First-principles data

Within ωB97M-V without VV10//ωB97X-D3(BJ), gaseous Se(OMe) (name: methoxoselenium) (remark: not checked against measurements) is found to have a mean static electronic polarisability of 6.96 Å3.
gaseous BEt2Cl (name: chlorodiethylborane) was studied in ωB97M-V without VV10//ωB97X-D3(BJ) (remark: not checked against measurements), where its mean static electronic polarisability equals 11.7 Å3.
Within ωB97M-V without VV10//ωB97X-D3(BJ), gaseous BiS (name: bismuth monosulfide) (remark: not checked against measurements) is found to have a mean static electronic polarisability of 10.3 Å3.
Within ωB97M-V without VV10//ωB97X-D3(BJ), gaseous AlMe2(Me-amd) (name: (N,N'-dimethylacetamidinato)dimethylaluminium) (remark: not checked against measurements) is found to have a mean static electronic polarisability of 17.3 Å3.